DFT results

[r²SCAN] amorphous InGaZnO4 quenched at 270 K/ps, O atom (bonded to 1 In and 2 Ga; 3.21 Å from the defect) at an O vacancy holding one H (charge +1; as H on metal; the missing O was bonded to 2 In, 1 Ga and 1 Zn; nearest metals Ga at 1.8 Å, In at 2.2 Å, In at 2.3 Å, Zn at 2.4 Å and In at 3.6 Å) (remark: such values missed their lab check; a learned potential made the glass): ¹⁷O quadrupolar coupling constant C_Q = 4.67 MHz, EFG asymmetry parameter η = 0.59